Calculations on a neutral Te atom on Ge's site in Cl-covered Ge(110) (1.36 nm² simulation cell) with r2SCAN+rVV10 (remark: includes the strain of a crowded layer; the dopant has lost some of that site's bonds) yield a bond length averaged over all bonds from a second-atomic-layer Te atom to the host lattice of 2.66 Å.